Crystal  Space group  Method  Heat of formation [eV per atom]
CeY2NpO8  Pmmm  r2SCAN+U  -3.59
Y5Cr2C7  Cmmm  r2SCAN  -0.36
UCrP  P21/m  r2SCAN  -0.70
Ta4NbB6  Cmmm  r2SCAN  -0.86